{"compound": "magnesium indium telluride", "space_group": "#82", "system": "holes", "method": "r²SCAN + spin-orbit coupling", "Seebeck coefficient S at T = 300 K and doping concentration 1e+18 cm⁻³ [μV/K]": 497, "Seebeck coefficient S at T = 300 K and doping concentration 1e+19 cm⁻³ [μV/K]": 305, "Seebeck coefficient S at T = 300 K and doping concentration 1e+20 cm⁻³ [μV/K]": 135, "Seebeck coefficient S at T = 300 K and doping concentration 1e+21 cm⁻³ [μV/K]": 40}
{"compound": "cadmium sulphide", "space_group": "#160", "system": "holes", "method": "HSE06 + spin-orbit coupling", "Seebeck coefficient S at T = 300 K and doping concentration 1e+18 cm⁻³ [μV/K]": 561, "Seebeck coefficient S at T = 300 K and doping concentration 1e+19 cm⁻³ [μV/K]": 364, "Seebeck coefficient S at T = 300 K and doping concentration 1e+20 cm⁻³ [μV/K]": 182, "Seebeck coefficient S at T = 300 K and doping concentration 1e+21 cm⁻³ [μV/K]": 61}